Compound & System & Functional & Remark & Initial-state O 1s binding-energy shift (relative to its element's mean in the defect-free film) [eV] & Initial-state O 1s binding-energy shift (relative to the same atom without the defect) [eV] \\
\hline
amorphous In-Ga-Zn oxide (In:Ga:Zn = 5:1:3) & O atom (bonded to 2 In and 2 Zn; 3.35 Å from the defect) at an O vacancy holding one H (charge +1; as H on metal; the missing O was bonded to 2 In and 1 Zn; nearest metals In at 2.1 Å, In at 2.1 Å, Zn at 2.2 Å, In at 3.2 Å and Zn at 3.2 Å) & r2SCAN & not checked against measurements; a learned potential made the glass; without the cell's charged background, about 0.2 eV higher per unit of positive charge; with the core hole its sign may differ & 0.26 & 0.07 \\
amorphous InGaZnO_x (In/Ga/Zn molar ratio 10/1/1) & O atom (bonded to 3 In; 3.79 Å from the defect) at interstitial H (charge -1; as H on metal; nearest metals In at 1.8 Å, In at 2.7 Å, In at 2.7 Å, In at 3.1 Å and In at 3.1 Å) & r2SCAN & not checked against measurements; a learned potential made the glass; usually not the lowest form at this charge; without the cell's charged background, about 0.2 eV higher per unit of positive charge; with the core hole its sign may differ & 0.10 & -0.03 \\
InGaZnO$_{4}$ (amorphous) & O atom (bonded to 1 In, 1 Ga and 2 Zn; 2.60 Å from the defect) at interstitial H (charge +1; as a hydroxyl; nearest metals Zn at 2.5 Å, Ga at 2.5 Å, In at 2.6 Å, Zn at 2.6 Å and In at 2.9 Å) & r2SCAN & not checked against measurements; a learned potential made the glass; includes a lasting rearrangement of the glass; without the cell's charged background, about 0.2 eV higher per unit of positive charge; with the core hole its sign may differ & 0.61 & 0.01 \\
amorphous GaZnO_x (Ga/Zn = 1/5) & O atom (bonded to 1 Ga and 2 Zn; 3.89 Å from the defect) at interstitial H (charge -1; as a hydroxyl; nearest metals Zn at 2.5 Å, Zn at 2.5 Å, Zn at 2.6 Å, Zn at 2.6 Å and Zn at 3.1 Å) & r2SCAN & not checked against measurements; a learned potential made the glass; metals trap two of the electrons, and in HSE06 such forms are almost never as stable as charge +1; includes a lasting rearrangement of the glass; without the cell's charged background, about 0.2 eV higher per unit of positive charge; with the core hole its sign may differ & -0.33 & 0.17 \\
amorphous InGaZnO_x (In/Ga/Zn molar ratio 4/2/3) & O atom (bonded to 2 In and 2 Zn; 3.95 Å from the defect) at interstitial H (charge -1; as a hydroxyl; nearest metals In at 2.3 Å, Zn at 2.5 Å, In at 2.6 Å, Zn at 2.8 Å and In at 2.9 Å) & r2SCAN & not checked against measurements; a learned potential made the glass; metals trap two of the electrons, and in HSE06 such forms are almost never as stable as charge +1; includes a lasting rearrangement of the glass; without the cell's charged background, about 0.2 eV higher per unit of positive charge; with the core hole its sign may differ & -0.07 & -0.09 \\
amorphous In-Ga-Zn oxide (In:Ga:Zn = 3:1:1) & O atom (bonded to 3 In; to 4 In without the defect; 3.29 Å from the defect) at an O vacancy holding one H (charge +1; as H on metal; the missing O was bonded to 3 In and 1 Ga; nearest metals Ga at 1.7 Å, In at 2.3 Å, In at 2.6 Å, In at 2.7 Å and In at 3.3 Å) & r2SCAN & not checked against measurements; a learned potential made the glass; without the cell's charged background, about 0.2 eV higher per unit of positive charge; with the core hole its sign may differ & -0.21 & -0.19 \\
amorphous InGaZnO_x (In/Ga/Zn molar ratio 1/1/4) & O atom (bonded to 2 Ga and 1 Zn; 2.73 Å from the defect) at an O vacancy holding two H (charge 0; as two H on metals; the missing O was bonded to 2 Ga and 1 Zn; nearest metals Zn at 1.9 Å, Ga at 1.9 Å, Ga at 2.1 Å, Ga at 3.0 Å and Ga at 3.1 Å) & r2SCAN & not checked against measurements; a learned potential made the glass; includes a lasting rearrangement of the glass; with the core hole its sign may differ & 0.20 & 0.25 \\
amorphous InGaO_x (In/Ga = 1/2) & O atom (bonded to 1 In and 2 Ga; 3.49 Å from the defect) at an O vacancy (charge 0; the missing O was bonded to 1 In and 3 Ga; nearest metals In at 1.8 Å, Ga at 1.9 Å, Ga at 2.3 Å, Ga at 2.3 Å and Ga at 3.2 Å) & r2SCAN & not checked against measurements; a learned potential made the glass; with the core hole its sign may differ & 0.12 & 0.03 \\